DFT results

RPBE run on a single Mo adatom at a B step (with a triangular microfacet) of Rh(111) (remark: the same calculation in r2SCAN+rVV10 missed its lab check on barriers; the adatom is metastable, as it's lower once it enters or rearranges the surface) finished: hop barrier on the terrace at the top of the step = 0.403 eV, hopping activation energy along the base of the step = 0.450 eV, barrier for adatom descent by rolling over the step edge, from the upper-edge site = 0.616 eV, step-edge (Ehrlich–Schwoebel) barrier for interlayer hopping, descent saddle minus terrace saddle = 0.675 eV, energy barrier for an adatom at the upper step edge to descend by exchange with a step-edge atom = 0.068 eV, excess energy of the exchange-descent transition state over the terrace-diffusion transition state = 0.128 eV
r2SCAN+rVV10 run on a single Ir adatom at an A step (with a square microfacet), with Ag in every second site of its edge, of Ir(111) (remark: this method missed its lab check on barriers; the adatom is metastable, as it's lower once it enters or rearranges the surface; the added element's arrangement is assumed) finished: hop barrier on the terrace at the top of the step = 0.576 eV, hopping activation energy along the base of the step = 1.239 eV, barrier for adatom descent by rolling over the step edge, from the upper-edge site = 1.478 eV, step-edge (Ehrlich–Schwoebel) barrier for interlayer hopping, descent saddle minus terrace saddle = 0.746 eV, energy barrier for an adatom at the upper step edge to descend by exchange with a step-edge atom = 0.466 eV, excess energy of the exchange-descent transition state over the terrace-diffusion transition state = -0.266 eV
r2SCAN+rVV10 run on single Cu adatom at an Zn-substituted B-type step of Cu(111), with every second edge atom replaced by Zn (remark: this method missed its lab check on barriers; the added element's arrangement is assumed) finished: hop barrier on the terrace at the top of the step = 0.052 eV, hopping activation energy along the base of the step = 0.378 eV, barrier for adatom descent by rolling over the step edge, from the upper-edge site = 0.603 eV, step-edge (Ehrlich–Schwoebel) barrier for interlayer hopping, descent saddle minus terrace saddle = 0.548 eV, energy barrier for an adatom at the upper step edge to descend by exchange with a step-edge atom = 0.131 eV, excess energy of the exchange-descent transition state over the terrace-diffusion transition state = 0.077 eV
RPBE run on single Mo adatom at an Co-substituted close-packed step of Mo(110), with every second edge atom replaced by Co (remark: the same calculation in r2SCAN+rVV10 missed its lab check on barriers; the added element's arrangement is assumed) finished: hop barrier on the terrace at the top of the step = 0.653 eV, hopping activation energy along the base of the step = 0.656 eV, energy barrier for an adatom at the upper step edge to descend by exchange with a step-edge atom = 0.317 eV, excess energy of the exchange-descent transition state over the terrace-diffusion transition state = 0.183 eV
RPBE run on isolated Ru adatom at the A-type step (square microfacet) of Ru(0001), with every third edge site occupied by Ti (remark: the same calculation in r2SCAN+rVV10 missed its lab check on barriers; the adatom is metastable, as it's lower once it enters or rearranges the surface; the added element's arrangement is assumed) finished: hop barrier on the terrace at the top of the step = 0.713 eV, hopping activation energy along the base of the step = 1.092 eV, barrier for adatom descent by rolling over the step edge, from the upper-edge site = 1.019 eV, step-edge (Ehrlich–Schwoebel) barrier for interlayer hopping, descent saddle minus terrace saddle = 0.328 eV, energy barrier for an adatom at the upper step edge to descend by exchange with a step-edge atom = 0.410 eV, excess energy of the exchange-descent transition state over the terrace-diffusion transition state = -0.281 eV